First-principles data

VIr in P4/mmm, on the lattice of VNi by LDA → DOS near E_F (about ±0.2 eV) 0.895 states/eV per atom, average Fermi velocity 6.057 10⁵ m/s
Sc2CuPd in #225, using the PdCuAl2 cell parameters by LDA → DOS near E_F (about ±0.2 eV) 0.670 states/eV per atom, average Fermi velocity 4.925 10⁵ m/s
Al5Nb3 in #65 by PBEsol → DOS near E_F (about ±0.2 eV) 0.472 states/eV per atom, isotropic shear modulus μ (Hill approximation) 78.49 GPa, VRH Young's modulus 198.9 GPa, Poisson's ratio from the Hill-averaged bulk and shear moduli 0.267, longitudinal sound velocity v_l (polycrystalline) 6.803 km s⁻¹, polycrystalline shear wave velocity 3.834 km s⁻¹
CaSi3Ge in Fmm2 by vdW-DF-cx → DOS near E_F (about ±0.2 eV) 0.342 states/eV per atom
ZnAg3CuHf in #160 by N12 → DOS near E_F (about ±0.2 eV) 0.300 states/eV per atom
Sc4Au3In in R-3m, at 1.5 GPa by PBEsol → DOS near E_F (about ±0.2 eV) 0.807 states/eV per atom
rutile VO2 in P42/mnm, +1.5% biaxial strain in the (110) plane by LDA → DOS near E_F (about ±0.2 eV) 0.648 states/eV per atom, spin polarisation near the Fermi level 69.24 %, max. atomic spin moment m_s 0.891 Bohr magnetons
RuCd2 in P4/mmm by rSCAN (remark: doubtful: the cells may be in different spin or electronic states, so their differences needn't come from the stated change) → DOS near E_F (about ±0.2 eV) 0.571 states/eV per atom, average Fermi velocity 5.129 10⁵ m/s